Calculated properties

Task: estimate the DFT-PBEsol result for cubic SrCaCdGa (F-43m).
Answer: lowest optical phonon frequency at Γ (imaginary shown as negative) 68.07 1/cm, electron-phonon coupling constant λ 0.591 and 300 K electron mean free path 4.942 nm

Measurements on SrSiO3 (monoclinic) at ambient pressure find a refractive index of 1.599 (at 589 nm, smaller of two listed indices).
Task: estimate the r²SCAN+D4 result for cubic perovskite strontium metasilicate (pressure: 10 GPa).
Answer: lowest optical phonon frequency at Γ (imaginary shown as negative) 277.8 1/cm, direction-averaged optical dielectric constant 3.640, long-wavelength index of refraction (isotropic average) 1.908 and birefringence n_∥ − n_⊥ relative to the optic axis 0.000

Q: What does DFT-r2SCAN give for triclinic InPS3Se (P1) (uniaxial strain ∥ [001]: -1.5%)?
A: The lowest optical phonon frequency at Γ (imaginary shown as negative) is 65.10 1/cm, the direction-averaged optical dielectric constant is 5.430 and the long-wavelength index of refraction (isotropic average) is 2.330.

Task: estimate the DFT-PBEsol result for orthorhombic ordered Hf1.5Zr0.5N (Amm2) (same cell size and shape as ZrTi3N2).
Answer: lowest optical phonon frequency at Γ (imaginary shown as negative) -43.08 1/cm

Task: estimate the DFT-r2SCAN result for tetragonal Ag2Cu (P4/nmm).
Answer: lowest optical phonon frequency at Γ (imaginary shown as negative) 65.37 1/cm

Task: estimate the rev-vdW-DF2 result for L12 Al3Y (Pm-3m).
Answer: lowest optical phonon frequency at Γ (imaginary shown as negative) 170.9 1/cm

Task: estimate the DFT-r2SCAN result for tetragonal ordered In0.25Al0.75P (P-4m2).
Answer: lowest optical phonon frequency at Γ (imaginary shown as negative) 81.86 1/cm, lattice thermal conductivity at 300 K, averaged over x, y and z 35.48 W/m·K, κ_L (⊥ c, 300 K) 43.03 W/m·K, c-axis component of the lattice thermal conductivity tensor at 300 K 20.37 W/m·K and mean κ_lat of the monoisotopic crystal at T = 300 K 35.54 W/m·K

Q: What does MACE-MPA-0 (machine-learned potential) give for Sn6Si3Ge (R3m) (-0.5% uniaxial strain along [11-20])?
A: The lowest optical phonon frequency at Γ (imaginary shown as negative) is 25.70 1/cm.

Q: What does DFT-HSE06 give for orthorhombic MnCrB2 (Amm2) (same cell size and shape as WCrB2) (remark: doubtful: the cells may be in different spin or electronic states, so their differences needn't come from the stated change)?
A: The lowest optical phonon frequency at Γ (imaginary shown as negative) is 215.0 1/cm.

Task: estimate the DFT-PBEsol result for Zr2CoIr3In2 (C222) (+3% biaxial strain in the (010) plane).
Answer: lowest optical phonon frequency at Γ (imaginary shown as negative) 39.29 1/cm

Task: estimate the DFT-r2SCAN result for monoclinic Na2AcYS4 (P2/m) (pressure: 1.5 GPa).
Answer: lowest optical phonon frequency at Γ (imaginary shown as negative) 61.38 1/cm

Q: What does r²SCAN+D3(BJ) give for monoclinic SrAgI2Br (C2) (same cell size and shape as BaAgI2Br)?
A: The lowest optical phonon frequency at Γ (imaginary shown as negative) is 19.49 1/cm, the direction-averaged optical dielectric constant is 3.788 and the long-wavelength index of refraction (isotropic average) is 1.946.

Task: estimate the PET-OMat-S (machine-learned potential) result for HfWTi2Si4 (Pm).
Answer: lowest optical phonon frequency at Γ (imaginary shown as negative) 115.6 1/cm

Task: estimate the r²SCAN+D3(BJ) result for orthorhombic Hf3GeO8 (Pmmm).
Answer: lowest optical phonon frequency at Γ (imaginary shown as negative) 57.28 1/cm, direction-averaged optical dielectric constant 4.444 and long-wavelength index of refraction (isotropic average) 2.108

Task: estimate the HSE06+D3(BJ) result for triclinic Bi3AsO4F4 (P1).
Answer: lowest optical phonon frequency at Γ (imaginary shown as negative) 56.29 1/cm

Q: What does DFT-PBEsol give for LaLuCo2Si2 (Imma) (+2.4% uniaxial strain along [100], other dimensions held)?
A: The lowest optical phonon frequency at Γ (imaginary shown as negative) is 90.25 1/cm.